Q: What does r2SCAN ΔSCF on r2SCAN+rVV10 geometries give for a surface Zr atom (bonded to 7 O, and to O of the adsorbate; 1.2 Å below the adsorbate-free surface's top heavy atom) beside intact adsorbed CoCp(CO)2 on monoclinic ZrO2(-111) hydroxylated to 4.5 bridged OH groups/nm² (θ = 0.75 nm⁻²) (remark: its lab check passed, but had no case like this; its calibration, in a metal, may not carry over; less sure, as electrons probably drifted into a level that the hole pulls down; less sure for a transition metal in a compound)?
A: The core-level Zr 3d5/2 binding energy (from the vacuum level of the adsorbate-free surface, calibrated to one measured line) is 186.59 eV.